Calculated properties

Q: What does r2SCAN meta-GGA give for Cu₂HgO [No. 141]?
A: The field gradient Vzz (Hg) is 7.94 ×10²¹ V/m² and the field gradient's asymmetry (Hg) is 0.00.

Task: estimate the r2SCAN meta-GGA result for iron(II) oxide [No. 15].
Answer: Neel temperature 379 K, mean field temperature 466 K, Curie Weiss temperature 63 K, magnon bandwidth 91 meV, fastest magnon speed 17 km/s and slowest magnon speed 10 km/s
As measured, FeO (Fm-3m) has a Curie-Weiss temperature of -570 K (fit above 198 K; probably not exactly stoichiometric, magnetic susceptibility). As measured, FeO (wüstite, Fm-3m) has a Néel temperature of 190 K.

Q: What does r2SCAN meta-GGA give for the 197Au nuclear gamma resonance (NGR) spectrum of Ni₂AuGa [No. 123]?
A: The quadrupole splitting (Au) is -1.76 mm/s, the field gradient Vzz (Au) is -16.6 ×10²¹ V/m² and the field gradient's asymmetry (Au) is 0.00.

Task: estimate the r2SCAN meta-GGA result for YbPtGe₂ [No. 71].
Answer: field gradient Vzz (Pt) -12.6 ×10²¹ V/m² and field gradient's asymmetry (Pt) 0.85